Calculated properties

Compound & Space group & Functional & Shear modulus μ [GPa] & Tensile modulus [GPa] & observed \\
\hline
CaGeO$_{3}$ & P2$_{1}$/c, no. 14 & DFT (r2SCAN) & 34 & 90 & CaGeO3 (perovskite, Pnma): shear modulus = 109 GPa (isotropic aggregate) \\